Calculated properties

r2SCAN+rVV10//rev-vdW-DF2 predicts that CH$_2$C(O)CHCHC(CC)CC(a) → CH$_2$C(O)CHCC(CC)CC(a) + H(a) on the Ru(10$\bar{1}$1) facet (remark: not checked against measurements) has an energy change of the surface reaction, each species adsorbed on its own of 0.02 eV.
optB88-vdW//rev-vdW-DF2 predicts that the step in which adsorbed MoF$_2$ and adsorbed H react to give adsorbed MoF and adsorbed HF on Mo(110) (remark: this method puts whole depositions too far uphill) has an energy change of the surface reaction, each species adsorbed on its own of 2.03 eV.